## orthorhombic TaVI₆ [Fdd2, orthorhombic]
r2SCAN results
remark: the magnetic order is undecided
largest atomic moment: 2.54 μB
magnetisation: 0.07 T
lead of parallel spins over the best other order: 1 meV per magnetic atom

## orthorhombic La₂FeRhTe₆ [Pmn2₁, orthorhombic]
r2SCAN+rVV10 results
largest atomic moment: 3.14 μB
magnetisation: 0.14 T
size of the spin polarisation at Fermi level: 60 %
lead of parallel spins over the best other order: 12 meV per magnetic atom

## Y2TaTe5 [Pnma]
r2SCAN+rVV10 results
remark: the magnetic order is undecided
largest atomic moment: 0.68 μB
magnetisation: 0.05 T
size of the spin polarisation at Fermi level: 100 %
lead of parallel spins over the best other order: 3 meV per magnetic atom

## tetragonal In₃NbS₆ [I-4m2, tetragonal]
r2SCAN+rVV10 results
remark: the magnetic order is undecided
largest atomic moment: 0.28 μB
magnetisation: 0.00 T
size of the spin polarisation at Fermi level: 0.00 %
lead of parallel spins over the best other order: -2 meV per magnetic atom

## monoclinic ZrMo₂O₅ [C2/m, monoclinic]
r2SCAN results
remark: the magnetic order is undecided
largest atomic moment: 0.42 μB
magnetisation: 0.07 T
size of the spin polarisation at Fermi level: 61 %
lead of parallel spins over the best other order: -1 meV per magnetic atom

## orthorhombic NiCr₂ZrO₆ [Pca2₁, orthorhombic]
r2SCAN+U results
largest atomic moment: 2.42 μB
magnetisation: 0.00 T
lead of parallel spins over the best other order: -27 meV per magnetic atom

## CuZn2O3 [C2/c]
r2SCAN results
largest atomic moment: 0.62 μB
magnetisation: 0.00 T
lead of parallel spins over the best other order: -8 meV per magnetic atom

## orthorhombic Zr₅B₄ [Immm, orthorhombic]
r2SCAN results
remark: the magnetic order is undecided
largest atomic moment: 0.15 μB
magnetisation: 0.06 T
size of the spin polarisation at Fermi level: 16 %

## rhombohedral Ti₇Mn₈Ga [R3m, rhombohedral]
r2SCAN results
largest atomic moment: 3.67 μB
magnetisation: 0.36 T
size of the spin polarisation at Fermi level: 43 %

## Ni3TiTe5 [P-1]
r2SCAN+rVV10 results
remark: the magnetic order is undecided
largest atomic moment: 0.24 μB
magnetisation: 0.02 T
size of the spin polarisation at Fermi level: 14 %
lead of parallel spins over the best other order: -1 meV per magnetic atom

## TiVO3 [R-3]
r2SCAN+U results
largest atomic moment: 2.05 μB
magnetisation: 0.00 T
lead of parallel spins over the best other order: -211 meV per magnetic atom

## monoclinic GdZn₃O₄ [P2₁/m, monoclinic]
r2SCAN results
remark: the magnetic order is undecided
largest atomic moment: 6.82 μB
magnetisation: 0.00 T
size of the spin polarisation at Fermi level: 0.00 %
lead of parallel spins over the best other order: -6 meV per magnetic atom